Within DFT-PBEsol, Sr2PtAl in Amm2, orthorhombic is found to have a phonon-limited resistivity at 300 K of 28.2 μΩ cm. VNbC2 in P-6m2, hexagonal was studied in DFT-r2SCAN, where its phonon-limited resistivity at 300 K equals 25.9 μΩ cm. TaAlW6 in P4/mmm, tetragonal was studied in DFT-PBEsol, where its phonon-limited resistivity at 300 K equals 24.0 μΩ cm. BaZn2GeSi in I4mm, tetragonal was studied in DFT-PBEsol, where its phonon-limited resistivity at 300 K equals 27.8 μΩ cm. In2AlP3 in P-3m1, trigonal ((0001) plane strained biaxially by -3%, remaining dimensions unchanged) was studied in DFT-r2SCAN, where its phonon-limited resistivity at 300 K equals 39.0 μΩ cm. LaAgCuAl3 in P-6m2 was studied in DFT-PBEsol, where its phonon-limited resistivity at 300 K equals 18.9 μΩ cm. Within DFT-r2SCAN, Lu4C2SSe in P-6m2, hexagonal (using the Sc4C2SSe cell parameters) (remark: doubtful) is found to have a phonon-limited resistivity at 300 K of 44.7 μΩ cm. Within DFT-PBEsol, Mo4ZnC2P in P-6m2, hexagonal (using the Nb4ZnC2P cell parameters) is found to have a phonon-limited resistivity at 300 K of 74.6 μΩ cm. TiPdNiAu in I-4m2, tetragonal was studied in DFT-r2SCAN, where its phonon-limited resistivity at 300 K equals 11.1 μΩ cm. Within DFT-r2SCAN, Ca2RhSi in Amm2 is found to have a phonon-limited resistivity at 300 K of 28.0 μΩ cm. Within DFT-PBEsol, W2Ti in Cmmm, orthorhombic (using the W2Mo cell parameters) is found to have a phonon-limited resistivity at 300 K of 14.1 μΩ cm. Within DFT-r2SCAN, NbW3CN3 in Amm2, orthorhombic is found to have a phonon-limited resistivity at 300 K of 27.7 μΩ cm. Hf2NiAu in P4mm, tetragonal (using the Ti2NiAu cell parameters) was studied in DFT-PBEsol, where its phonon-limited resistivity at 300 K equals 12.6 μΩ cm. Within DFT-PBEsol, Hf2Ti3NbN6 in P-6m2 is found to have a phonon-limited resistivity at 300 K of 38.1 μΩ cm. PtRu in R-3m (on the lattice of PtCu) was studied in DFT-r2SCAN, where its phonon-limited resistivity at 300 K equals 9.0 μΩ cm. ScCd2 in P6/mmm, hexagonal was studied in DFT-PBEsol, where its phonon-limited resistivity at 300 K equals 17.6 μΩ cm. Within DFT-PBEsol, La2NiCuGe2 in P-6m2 is found to have a phonon-limited resistivity at 300 K of 40.5 μΩ cm. Within DFT-r2SCAN, Ca2Ag3 in Immm (on the lattice of Ca2Pd3) is found to have a phonon-limited resistivity at 300 K of 16.4 μΩ cm. Within DFT-PBEsol, PtGeSi in P4/nmm, tetragonal is found to have a phonon-limited resistivity at 300 K of 20.5 μΩ cm. La2RuRhGe2 in P-4m2 was studied in DFT-PBEsol, where its phonon-limited resistivity at 300 K equals 57.5 μΩ cm. PtRu3 in Pm-3m, cubic was studied in DFT-r2SCAN, where its phonon-limited resistivity at 300 K equals 9.2 μΩ cm. Within DFT-PBEsol, HfNb2VN4 in P3m1, trigonal is found to have a phonon-limited resistivity at 300 K of 28.7 μΩ cm. MgZnAl in P-62m was studied in DFT-PBEsol, where its phonon-limited resistivity at 300 K equals 8.1 μΩ cm. Pt2Cu in I4/mmm, tetragonal was studied in DFT-PBEsol, where its phonon-limited resistivity at 300 K equals 10.3 μΩ cm. Within DFT-PBEsol, LaCaSi4 in P6/mmm, hexagonal is found to have a phonon-limited resistivity at 300 K of 32.5 μΩ cm. RuPd in P-3m1, trigonal was studied in DFT-r2SCAN, where its phonon-limited resistivity at 300 K equals 11.7 μΩ cm. Within DFT-PBEsol, W2Nb2GeSi7 in P4mm, tetragonal is found to have a phonon-limited resistivity at 300 K of 16.5 μΩ cm. HfNbCu2Si4 in P4mm, tetragonal was studied in DFT-r2SCAN, where its phonon-limited resistivity at 300 K equals 20.0 μΩ cm. Within DFT-r2SCAN, Rh4SiP in R-3m, rhombohedral is found to have a phonon-limited resistivity at 300 K of 6.4 μΩ cm. Within DFT-r2SCAN, Ti2VC3 in P-3m1, trigonal is found to have a phonon-limited resistivity at 300 K of 33.9 μΩ cm. Ta2ZrGe6 in C222, orthorhombic was studied in DFT-r2SCAN, where its phonon-limited resistivity at 300 K equals 19.5 μΩ cm. MgZrAu2 in P6_3/mmc, hexagonal was studied in DFT-r2SCAN, where its phonon-limited resistivity at 300 K equals 71.5 μΩ cm.